{"formula": "VO2", "sg": "I4/m, no. 87", "xc": "r2SCAN+U and HSE06", "strongest infrared line [cm-1]": 471, "strongest infrared line's intensity [km/mol]": 1645, "total infrared intensity [km/mol]": 4921, "highest polar longitudinal frequency [cm-1]": 849}
{"formula": "BaAs2P", "sg": "C2/m, no. 12", "case": "at T = 600 K", "xc": "r2SCAN+rVV10", "median free path (heat carriers) [nm]": 13, "median speed (heat carriers) [km/s]": 2.0, "median lifetime (heat carriers) [ps]": 5.6}
{"formula": "beta-SrCN2", "xc": "r²SCAN", "band gap's slope at 300 K (by vibrations at a fixed lattice) [meV/K]": -0.96, "band gap's zero point shift (by vibrations at a fixed lattice) [meV]": -399, "band gap's shift at 300 K (by vibrations at a fixed lattice) [meV]": -577}
{"formula": "AgGaTeS", "sg": "Cc, no. 9", "xc": "r2SCAN+rVV10 and r2SCAN", "remark": "signs depend on the cell's orientation", "piezoelectric strain coefficient (d31) [pC/N]": 1.6, "piezoelectric strain coefficient (d32) [pC/N]": -1.7, "piezoelectric strain coefficient (d33) [pC/N]": 0.8, "piezoelectric strain coefficient (d35) [pC/N]": 5.0}
{"formula": "Li2SnSe3", "sg": "Cc, no. 9", "xc": "r2SCAN and r2SCAN+rVV10", "remark": "signs depend on the cell's orientation", "ions' part of the Pockels coefficient (r33) [pm/V]": -1.17, "ions' part of the Pockels coefficient (r11) [pm/V]": -1.10, "ions' part of the Pockels coefficient (r53) [pm/V]": -1.01, "ions' part of the Pockels coefficient (r13) [pm/V]": 0.87, "ions' part of the Pockels coefficient (r21) [pm/V]": 0.72, "ions' part of the Pockels coefficient (r42) [pm/V]": 0.03}
{"formula": "NaCr3O8", "sg": "C2/m", "xc": "r2SCAN+U", "formation energy [eV/atom]": -1.92}
{"formula": "La2SeSF2", "sg": "P4mm", "xc": "r²SCAN", "rms displacement at 298 K (La, c) [Å]": 0.086, "rms displacement at 298 K (La, perpendicular to c) [Å]": 0.075, "rms displacement at 298 K (Se, c) [Å]": 0.086, "rms displacement at 298 K (Se, perpendicular to c) [Å]": 0.080, "rms displacement at 298 K (S, c) [Å]": 0.092, "rms displacement at 298 K (S, perpendicular to c) [Å]": 0.087}
{"formula": "CuScHfS4", "sg": "Imma, no. 74", "xc": "r²SCAN", "nearest neighbours (Cu–S) [Å]": 2.29, "nearest neighbours (Hf–S) [Å]": 2.53, "nearest neighbours (Sc–S) [Å]": 2.57}